Within r²SCAN+rVV10, a short-circuited TiN(111)/Hf<sub>0.5</sub>Zr<sub>0.5</sub>O<sub>2</sub>(001)/TiN(111) capacitor with a polar Pca2_1 film and Ti-terminated electrodes (8 cation planes thick, ordered alloy, rock-salt TiN strained to fit the film, abrupt single-domain model, polarization counted from cubic fluorite, with 1/6 O removed for each outermost cation at its top interface, polarized away from the top interface) (remark: not checked against measurements; the film became distorted at an interface; the reference film became distorted at an interface; includes any change in the interface's reconstruction) is found to have an energy relative to the stoichiometric interface (O<sub>2</sub> reference at 0 K, uncorrected) of 6.00 eV per O removed.

an orthorhombic (Pca2_1) Hf<sub>0.5</sub>Zr<sub>0.5</sub>O<sub>2</sub>(111) ferroelectric capacitor with Ru(0001) electrodes at zero bias (6 cation planes thick, ordered alloy, hcp Ru strained to fit the film, abrupt single-domain model, polarization counted from cubic fluorite, with 1 O removed for each outermost cation at its top interface, polarized away from the top interface) was studied in PBEsol on r²SCAN+rVV10 geometries (remark: not checked against measurements; includes any change in the interface's reconstruction), where its energy relative to the stoichiometric interface (O<sub>2</sub> reference at 0 K, uncorrected) equals 3.87 eV per O removed.

a shorted capacitor of polar (Pca21) Hf0.5Zr0.5O2 (001) between W(110) electrodes (8 cation planes thick, ordered alloy, bcc W strained to fit the film, abrupt single-domain model, polarization counted from cubic fluorite, with 1/2 O removed for each outermost cation at its top interface, polarized toward the top interface) was studied in RPBE on r²SCAN+rVV10 geometries (remark: not checked against measurements; includes any change in the interface's reconstruction), where its energy relative to the stoichiometric interface (O<sub>2</sub> reference at 0 K, uncorrected) equals 4.02 eV per O removed.

Within RPBE on r²SCAN+rVV10 geometries, an orthorhombic (Pca2_1) Hf<sub>0.5</sub>Zr<sub>0.5</sub>O<sub>2</sub>(001) ferroelectric capacitor with Mo(110) electrodes at zero bias (8 cation planes thick, ordered alloy, bcc Mo strained to fit the film, abrupt single-domain model, polarization counted from cubic fluorite, with 1/2 O removed for each outermost cation at its top interface, polarized away from the top interface) (remark: not checked against measurements; includes any change in the interface's reconstruction) is found to have an energy relative to the stoichiometric interface (O<sub>2</sub> reference at 0 K, uncorrected) of 3.69 eV per O removed.